First-principles data

formula	symmetry	functional	Debye characteristic temperature from elastic data [K]
Ru₂Ca₃Sr₅N₈	P1, #1	SevenNet-0 (machine-learned potential)	253.0
Zn₂SeTe	I4̄2d, #122	DFT (LDA)	256.3
Al₃GaP₂Sb₂	Cm, #8	PET-OMat-S (machine-learned potential)	350.1
WMoAgLaO₈	I4̄, #82	DFT-PBEsol	259.9
Ni₂Pt₂W	C2/m, #12	DFT-PBEsol	361.7
Pt₂Ge₃SeTe₄	Imm2, #44	DFT-PBEsol	228.7
W₃Nb	P4/mmm, #123	DFT-PBEsol	367.0
AlInS₃	R3c, #161	DFT-PBEsol	383.8
BeCdSSe	P3m1, #156	DFT-PBEsol	272.8
B11 AuTi	P4/nmm, #129	DFT-PBEsol	314.0
KRbNa2S2	P4mm	WC	255.3
BiMgAu	P3m1, #156	DFT-PBEsol	106.0
InZnAgTa	P4mm, #99	hybrid DFT (HSE06)	273.8
Ti₂WHfSi₄	Pmm2, #25	DFT-PBEsol	411.5
ZnCuPt₂	P4/mmm, #123	DFT-PBEsol	291.1
ZnIr₂V	P4/mmm, #123	DFT-PBEsol	364.3
Ga4InN5	Immm	PBE0	651.8
NbSi2C3	Imm2	DFT-PBEsol	645.9
Pd₂PtHf	P4/mmm, #123	DFT-PBEsol	342.9
ZrHf₃N₄	Pmmm, #47	DFT-PBEsol	541.1
Bi₂SeO₆	Ccce, #68	DFT-PBEsol	326.8
VAlSr₂O₆	Fm3̄m, #225	DFT-PBEsol	703.7
Zn₃Cd₄S₆Se	R3m, #160	DFT-PBEsol	251.9
Ag₄Pt₄Pd	I4/mmm, #139	MACE-MPA-0 (machine-learned potential)	228.9